[PBE+D3(BJ)] GaAlO3(11-20) slab in R3c, No. 161, film thickness 7.3 Å: ionization potential = 7.0 eV
[revPBE] ordered CdSe0.5Te0.5(11-20) slab in P3m1, No. 156, film thickness 6.8 Å: ionization potential = 5.5 eV
[DFT-PBEsol] ordered AlTe0.5Se0.25S0.25, free-standing 2D crystal: ionization potential = 5.6 eV
[PBE+D4] Zn3S2Se in Imm2, (100) surface, 5.8 Å film: ionization potential = 5.9 eV
[rev-vdW-DF2] ordered PbTe0.5Se0.5, free-standing 2D crystal: ionization potential = 4.5 eV
[DFT-PBEsol] LuCrO3(100) slab in Pnma, No. 62, film thickness 8.2 Å (remark: not the ground state): ionization potential = 4.0 eV
[DFT-PBE] cubic ScN(001) slab, film thickness 8.9 Å: ionization potential = 3.5 eV
[DFT-PBEsol] ordered CuGa0.5Al0.5O2(11-20) slab in P-3m1, No. 164, film thickness 5.9 Å: ionization potential = 4.9 eV